DFT results

r2SCAN+rVV10 gives Ca1 Os2 Si2 (No. 139) a net magnetic moment μ of 0.00 μB per atom.
r²SCAN predicts that Tl2Sr2CaCu2O8 (I4/mmm) has a net magnetic moment μ of 0.00 μB per atom.
r2SCAN+rVV10 gives Br2 F2 Ta1 (No. 64) a net magnetic moment μ of 0.00 μB per atom.
r2SCAN+U predicts that Co2 F5 (No. 15) has a net magnetic moment μ of 0.00 μB per atom.
r2SCAN+rVV10 gives Na2Hf(OH)6 (R-3) a net magnetic moment μ of 0.00 μB per atom.
HSEsol predicts that F1 I1 Lu2 O2 (No. 63) has a net magnetic moment μ of 0.00 μB per atom.
r²SCAN predicts that AgZn2AlTe4 (I-42m) has a net magnetic moment μ of 0.00 μB per atom.
r²SCAN predicts that HfGaAl (Imma) has a net magnetic moment μ of 0.00 μB per atom.
r2SCAN+rVV10 predicts that SrSn2ICl5 (Ama2) has a net magnetic moment μ of 0.00 μB per atom.
r²SCAN gives Ag9 Al8 Ba2 (No. 166) a net magnetic moment μ of 0.00 μB per atom.
r²SCAN predicts that Mg1 Mn1 Zn2 (No. 225) has a net magnetic moment μ of 0.94 μB per atom.
PBE gives Br1 Rh1 Te1 (No. 156) a net magnetic moment μ of 0.00 μB per atom.
r2SCAN+rVV10 predicts that Hg1 Sb1 Te3 Tl1 (No. 166) has a net magnetic moment μ of 0.00 μB per atom.
rev-vdW-DF2 predicts that As1 F8 Sb1 (No. 1) has a net magnetic moment μ of 0.00 μB per atom.
PBE predicts that As2 Au2 Ba1 Sr2 (No. 71) has a net magnetic moment μ of 0.00 μB per atom.
r²SCAN gives La2Hf2O7 pyrochlore a net magnetic moment μ of 0.00 μB per atom.